Calculated properties

According to DFT (r2SCAN), a neutral Cu vacancy in Cu10Sb3 (P63/m) (site 6h at 0.17 0.05 0.25, Cu-rich) has a defect formation energy (no ionic relaxation) of -0.11 eV and a change in total magnetization of 0.0 μ_B.
At the r2SCAN+U level, the (101) surface of NbVF6 (P-1) (ending in half a plane of F over F) shows an ESS − EV (filled surface states) of 0.19 eV and an isotropic part of the surface stress tensor (positive for tension) of 0.1 N/m.
According to r2SCAN+rVV10 with HSE06 band edges, mercury-site dysprosium (Dy_{Hg}) in monoclinic Cu2HgSe2SnTe2 (#5) (in the growth limit that most favours this defect) has a charge-state +1 formation energy (EF at the VB maximum) of 1.42 eV, a charge-state 0 formation energy (EF at the VB maximum) of 1.78 eV and a charge-state -1 formation energy (EF at the VB maximum) of 2.86 eV.
According to r2SCAN+rVV10, rhombohedral Br8Pb3Sn (#166) has a calculated single-layer band gap of 2.60 eV, a calculated monolayer direct band gap of 2.96 eV and a calculated Eg (monolayer, with SOC) of 2.18 eV.
At the r2SCAN with HSE06 band edges level, an oxygen self-interstitial (O_{i}) in orthorhombic magnesium chromate (MgCrO4) (#63) shows a zero-phonon transition energy for electron capture by the q = +1 defect of 2.58 eV, a lattice relaxation energy for electron capture by the +1 charge state of 1.27 eV, an emission peak energy for radiative electron capture in charge state +1 of 1.31 eV and an emission bandwidth at 300 K for electron capture by a center of charge +1 of 0.72 eV.
According to r2SCAN with HSE06 band edges, strontium-site lanthanum (La_{Sr}) in monoclinic MoO6Sr3 (#14) (2a site at x = 0, y = 0, z = 0, growth conditions giving the lowest defect formation energy) (remark: further charges may be stable; Its formation energy is below zero at every Fermi level, so either the crystal takes up this defect in bulk, or a competing phase that would limit it isn't listed) has a defect formation energy with EF halfway between the VBM and CBM of -1.14 eV.
At the hybrid DFT (HSE06) level, interstitial silicon (Si_{i}) diffusion in cadmium telluride (CdTe) (charge state +2) shows a migration barrier in all three dimensions of 0.77 eV.
At the r2SCAN+rVV10 with HSE06 band edges level, O on P's site in CdIn4P4Se (R3m) (site 3a at 0 0 0.05, in the growth that favours it most) shows a defect formation energy with EF halfway between the VBM and CBM of 1.31 eV.
At the r2SCAN+rVV10 level, triclinic Pb2Se5(100) (#1) (terminated by 2 Se, with Se beneath, from the bulk band edges) shows a conduction band minimum below the vacuum level of 5.0 eV.
According to hybrid DFT (HSE06), hafnium on the titanium site (Hf_{Ti}) in triclinic ordered Hf0.25Ti0.75O2 (#2) (Wyckoff site 2i, x = 0.22, y = 0.28, z = 0.72) has a trap level Et − Ev (+2/0) of 0.39 eV and a trap depth Ec − Et (+2/0) of 3.67 eV.
According to hybrid DFT (HSE06), the strontium-strontium pair (Sr_{Hf}–Sr_{Hf}) in monoclinic ordered Hf0.5Zr0.5O2 (#7) (long-range-ordered alloy) has an association energy (Sr_{Hf}^-2 + Sr_{Hf}^0 ⇌ (Sr_{Hf}–Sr_{Hf})^-2, energy released on pairing) of 0.28 eV.
At the DFT (r2SCAN) level, orthorhombic Ga2O4Sn(010) (#40) (terminated by half a plane of O, with Sn beneath, from the bulk band edges) shows an IP of 7.1 eV.